DFT results

amorphous InGaZnO4 (cooled at 270 K/ps), O atom (bonded to 1 In, 2 Ga and 1 Zn at 1.91 to 2.42 Å), defect-free, quenched sample 7 / HSE06 on r2SCAN geometries (remark: such values missed their lab check; a learned potential made the glass) / quadrupole coupling C_Q of ¹⁷O: -2.64 MHz